Fe-Co-Ni compound Fe₃Co₂Ni [Cmmm], Va_Co (q = 0) defect, calculated in a cell of 24 atoms by GGA-PBE => average outward relaxation of the first-neighbor shell around the defect -0.038 angstrom, maximum change in position of a host atom 0.156 angstrom
Fe-Co-Ni-Pt compound Fe₇Co₅NiPt [Amm2] by GGA-PBE => calculated density 9.299 g/cm^3, average distance from each atom to its closest neighbor 2.456 angstrom, lattice parameter a 2.815 angstrom, b lattice parameter 4.097 angstrom, c lattice constant 29.08 angstrom, mean separation ⟨d⟩ between nickel and its 14 closest neighbors 2.683 angstrom